Q: What does r2SCAN meta-GGA give for Cd2Sn2AsP3 [C2]?
A: The hole mass (harmonic mean over directions) is 0.119 m_e and the energy of mixing from CdSnP2 and CdSnAs2 in the I-42d structure is 2.480 meV/atom.

Task: estimate the GGA-PBE result for a sheet of Ge4H (with F for the outermost H).
Answer: electron affinity 6.94 eV

Task: estimate the r2SCAN meta-GGA result for a (010)-oriented surface of B3SbAs2 [Imm2] (20.9 Å thick film).
Answer: electron affinity 4.66 eV

Q: What does GGA-PBEsol give for a (110)-oriented surface of Be2MnCo [Fm-3m] (7.4 Å thick film)?
A: The work function is 5.05 eV.

Task: estimate the GGA-PBE result for Ti3NbSi8 [Cm].
Answer: lattice constant a 7.100 Å, lattice constant b 7.197 Å and lattice constant c 7.048 Å

Task: estimate the PET-OMAD-S (machine-learned potential) result for an Al substitutional on Hg in potarite (PdHg) (substituted fraction x = 1/16).
Answer: substitution energy -1.10 eV

Task: estimate the GGA-PBE result for a neutral Ag antisite on the Sn site in Ag2NiSn [P4/nmm] (relative to the pure elements, supercell of 32 atoms) (remark: doubtful: it includes the strain energy of another functional's geometry).
Answer: formation energy 0.25 eV

Task: estimate the r2SCAN meta-GGA result for I on a lattice site in t-Te (substituted fraction x = 1/27).
Answer: calculated gap between filled and empty levels 0.000 eV